DFT results

An O atom (bonded to 2 In and 2 Zn; 2.88 Å from the defect) at interstitial H (charge -1; as H on metal; nearest metals Zn at 1.6 Å, Ga at 2.0 Å, Zn at 2.2 Å, Zn at 2.8 Å and Ga at 2.9 Å) in a-InGaZnO₄ obtained at a quenching rate of 3 K ps⁻¹ was studied in r2SCAN (remark: such values missed their lab check; a learned potential made the glass; usually not the lowest form at this charge), where its C_Q (e²qQ/h) of ¹⁷O equals 3.77 MHz and its EFG asymmetry parameter η equals 0.85.